Calculated properties

* amorphous In-Zn oxide (In:Zn = 1:5), O atom (neighbours Zn at 1.97 Å (which has 4 O), Zn at 2.01 Å (4 O), Zn at 2.02 Å (3 O), Zn at 2.06 Å (5 O); 2.65 Å from the defect) at an O vacancy holding one H (charge -1; as H on metal; the missing O was bonded to 1 In and 3 Zn; nearest metals Zn at 1.8 Å, Zn at 2.0 Å, Zn at 2.2 Å, In at 2.7 Å and Zn at 3.0 Å): HSE06 on r²SCAN geometries (remark: such values missed their lab check; a learned potential made the glass; it may ionize in a larger cell; metals trap two of the electrons, and in HSE06 such forms are almost never as stable as charge +1; includes a lasting rearrangement of the glass) ¹⁷O C_Q -2.13 MHz, asymmetry ηQ of the quadrupole coupling tensor 0.86
* WSSe bilayer on the AbA BcB-to-AbA CaC sliding path, upper layer Se-W-S and lower layer S-W-Se (bottom to top), biaxial strain of -4%, stacking sequence read from the bottom up, capital letters denote anions: HSE06-D3(BJ) on r²SCAN+rVV10 geometries (remark: not checked against measurements) change in the electrostatic potential discontinuity, top-side minus bottom-side vacuum 40.6 mV, switchable P_2D (half the absolute change in vertical dipole per area) 0.180 pC/m
* cubic Y2O3 [Ia-3], Ge on Y's site next to a vacancy of O, charge -2, spin 1/2, on the Y site with 6 O at a mean 2.28 Å, about C1 symmetry, nucleus: O with 3 Y at 2.15 to 2.23 Å, 3.29 Å from the atom with the most spin: DD-PBE0 on HSE06 geometries isotropic hyperfine parameter a for ¹⁷O -16.4 MHz, anisotropic ¹⁷O hyperfine coupling constant b (A∥ = a + 2b) -4.01 MHz, ¹⁷O quadrupolar coupling constant CQ -0.83 MHz, N↑ − N↓ in the atom's Voronoi cell 0.038 electrons
* GeS2 in the amorphous state, reaction Ge-S + NH3 → Ge-NH2 + H-S of one molecule with one Ge-S bond, one bond chosen as representative, 2.23 Å long, coordination 4 S at the attacked Ge and 2 Ge at the leaving S, angle at that S 109°: PBE0-D3(BJ) on r²SCAN+rVV10 geometries (remark: a learned potential made the glass) calculated Eg (Γ point, unreacted cell without the molecule) 2.79 eV, calculated supercell band gap at Γ with the unreacted molecule nearby 2.85 eV, calculated Γ–Γ gap of the periodic cell in the product configuration 3.05 eV
* NH2/H-terminated AlN(10-10) (one NH2 on each surface Al, one H on each surface N), band of the rock of NH2 bonded to Al and Mo (one mode per cell) at the reacting site after the step N-H* + MoO2Cl2 → N-MoO2Cl* + HCl, cell area 0.9 nm²: rev-vdW-DF2 (remark: the product may have lower forms; less sure, as it couples to atoms that were held) harmonic vibrational wavenumber ν̃ 599 cm^-1
* reactant-complex minimum on the gas-phase potential energy surface for the oxidative addition RuCl2(CO)2 + CH3CH2I → Ru(C2H5)Cl2I(CO)2, total electron spin 0: ωB97M-V//ωB97X-D3(BJ) (remark: not checked against measurements) relative enthalpy ΔH at 298 K (isolated reactants taken as zero) -97.8 kJ mol⁻¹
* β-Ga2O3 [C2/m], Sb on Ga's site, charge +1, spin 1/2, on the Ga site with 6 O at a mean 2.00 Å, about Cs symmetry: PBEsol on HSE06 geometries (remark: this charge is never the stable one) combined contribution of all gallium atoms to the net spin magnetisation 0.11 electrons, combined contribution of all oxygen atoms to the net spin magnetisation 0.67 electrons, combined contribution of all antimony atoms to the net spin magnetisation 0.23 electrons
* Ge(001) 2×1 surface without co-adsorbates, reaction F* + H* → HF(g) (recombinative desorption) at neighbouring atoms of two dimers in one row (Ge-F and Sn-H), 2.56 nm² surface cell: r²SCAN+rVV10 (remark: this method missed its lab check on barriers) forward activation energy 1.36 eV, reverse barrier from the adsorbed products 0.59 eV
* gas-phase reaction MoCp2 + Si(OH)2(OSiH3)2 → MoH(OSi(OH)(OSiH3)2)Cp2, second reactant: a molecular model of a geminal silanol; surface modeled: silica: ωB97M-V//ωB97X-D3(BJ) (remark: not checked against measurements) TS enthalpy relative to isolated reactants (triplet surface, T = 298 K) 75.5 kJ mol⁻¹
* an SnS-type monolayer of SiGeTe2 (Si and Te above, Ge and Te below), relaxed from a polar start: PBEsol (remark: not checked against measurements; another form is lower than the polar one) effective charge from the dipole moment per metal atom divided by its polar displacement 8.0 e
* hydroxyl-covered hexagonal La2O3(0001) bearing 10.0 OH groups per square nanometer, surface O atom (bonded to 2 H and 2 La; donating 2 H bonds to O; 0.2 Å above the adsorbate-free surface's top heavy atom) beside reacted SiH2I2 (split into H2ISi (on O) and I (on La)), at a coverage of 0.83/nm²: HSE06 ΔSCF on r²SCAN+rVV10 geometries (remark: its lab check passed, but had no case like this; one of several forms of this termination; the surface is metastable, as it has a lower form; other products may be lower; a little less sure, as it converged slowly) O 1s core ionization energy (relative to the vacuum level of the surface with no adsorbate, calibrated using one experimental peak) 536.15 eV
* zinc(II) oxide, substitutional copper on the zinc site adjacent to substitutional gallium on the zinc site, most stable geometry for each charge state: DD-r²SCAN (remark: not checked against measurements) charge-state +1 relaxation volume, Fermi level pinned to the valence band edge 0.7 Å^3, Ω_rel for q = +1 with EF at the conduction-band minimum 3.2 Å^3, strain derivative of the defect formation energy, dE_f/dε, for biaxial tension in the (001) plane, q = +1, EF at the VBM -45 meV/%, dE_f/dε for uniaxial stress ∥ [100] (ε > 0 in tension, q = +1, EF = E_VBM, min. over orientations) -20 meV/%, max ∂E_form/∂ε for [100] uniaxial stress, tension positive, maximum taken over orientations, charge state q = +1, εF = VBM -7 meV/%